Calculated properties

| Compound | Case | Theory | Remark | Result |
|---|---|---|---|---|
| Si3Ge (P-4m2) with Al on 0.521% of the Si sites (1.9×10²⁰ cm⁻³) | ordered alloy, periodic array of neutral dopants, site beside 2 Si and 2 Ge, at the undoped r2SCAN lattice, site symmetry mm2, no spin-orbit coupling | DFT (r2SCAN) | the same calculation in HSE06 missed its lab check; another form is close in energy, and other methods may prefer it | hole Drude effective mass 0.322 m₀; plasma energy Ep without background dielectric screening 0.898 eV |
| SiCl₃I(ads) → SiCl₂I(ads) + Cl(ads) on CoSi₂(110) with mixed Co/Si termination | - | r2SCAN+rVV10//rev-vdW-DF2 | not checked against measurements | energy change of the surface reaction, each species adsorbed on its own -1.38 eV |